We ran PET-OMAD-S (machine-learned potential) on the (101) surface of V5RhPt4 (P4/mmm) (10.6 Å film) (remark: doubtful: the cell, or its vacuum, may be too small for this result) and found that its surface energy γ is 2.8 J/m2.
When orthorhombic TaNb2W2Mo (010) (Amm2) (9.0 Å film) is calculated with r²SCAN+SOC, the surface energy γ is 2.9 J/m2.
We ran HSE06 on hexagonal Fe3Pt (10-10) (P63/mmc) (11.2 Å film) (remark: doubtful: it includes the strain energy of another functional's geometry) and found that its surface energy γ is 1.9 J/m2.
We ran r²SCAN+D4 on monoclinic K2Li3Br5 (010) (C2/m) (6.3 Å film) and found that its surface energy γ is 0.3 J/m2.
We ran BLYP on the (111) surface of Tl2ReCl6 (Fm-3m) (11.2 Å film) (remark: not the ground state; doubtful: it includes the strain energy of another functional's geometry) and found that its surface energy γ is 0.0 J/m2.
When the (110) surface of YPd2Sn (Fm-3m) (4.7 Å film) is calculated with WC, the surface energy γ is 1.2 J/m2.
We ran PET-OMat-S (machine-learned potential) on tetragonal Mg2CuInS4 (100) (I-42m) (5.6 Å film) and found that its surface energy γ is 0.9 J/m2.
We ran HSE06 on rhombohedral Cr8Ru5 (10-11) (R-3m) (7.9 Å film) (remark: doubtful: it includes the strain energy of another functional's geometry) and found that its surface energy γ is 3.1 J/m2.
When the (111) surface of Co8N (Fm-3m) (4.1 Å film) is calculated with PBEsol, the surface energy γ is 2.6 J/m2.
We ran HSE06 on the (311) surface of Cu3Ge (Pm-3m) (4.4 Å film) (remark: doubtful: it includes the strain energy of another functional's geometry) and found that its surface energy γ is 1.1 J/m2.
We ran PBEsol on hexagonal Pt2Cu (0001) (P63/mmc) (13.2 Å film) and found that its surface energy γ is 1.3 J/m2.
When orthorhombic WRh2 (010) (Pnma) (4.3 Å film) is calculated with r2SCAN, the surface energy γ is 2.6 J/m2.
When trigonal BaLa2Se3 (10-10) (P-3m1) (3.8 Å film) is calculated with HSE12 (remark: doubtful: it includes the strain energy of another functional's geometry), the surface energy γ is 1.0 J/m2.
We ran r2SCAN on tetragonal PdPtGe (100) (I-4m2) (6.0 Å film) and found that its surface energy γ is 1.2 J/m2.
We ran r2SCAN on hexagonal Pt3In (0001) (P63/mmc) (9.2 Å film) and found that its surface energy γ is 1.4 J/m2.
We ran PBEsol on the (101) surface of Cu2ZnCl4 (I-42m) (14.2 Å film) and found that its surface energy γ is 0.1 J/m2.